At the r2SCAN+rVV10 level, TlAcGeS<sub>4</sub> (No. 11) shows a mean Bader atomic volume of thallium of 30.4 Å^3, a mean Bader atomic volume of actinium of 24.3 Å^3, a mean Bader atomic volume of germanium of 12.2 Å^3 and a mean Bader atomic volume of sulfur of 30.1 Å^3. According to r2SCAN+rVV10, SrLaAgTeS<sub>2</sub> (No. 63) has an electron effective mass m* of 0.97 m_e. At the r2SCAN meta-GGA level, SrRh<sub>2</sub>Si<sub>9</sub> (No. 15) shows a per-atom electron population of the occupied Rh(4d) states of 8.4, a Rh 4d-band center vs. VBM (occupied states) of -3.51 eV, a per-atom electron population of the occupied Si(3p) states of 2.8 and a Si 3p-band center vs. VBM (occupied states) of -3.99 eV. According to r2SCAN meta-GGA, ScZrPtCu (No. 216) has an interband imaginary permittivity ε″ at 0.5 eV of 112, an interband imaginary permittivity ε″ at 0.75 eV of 48, an interband imaginary permittivity ε″ at 1 eV of 43, an interband imaginary permittivity ε″ at 1.25 eV of 20, an interband imaginary permittivity ε″ at 1.5 eV of 12 and an interband imaginary permittivity ε″ at 2 eV of 6.9.